B2* on Ir(111) by rev-vdW-DF2 => shortest adsorbate-to-substrate B–Ir bond distance 2.00 angstrom, adsorbate B–B bond length 1.68 angstrom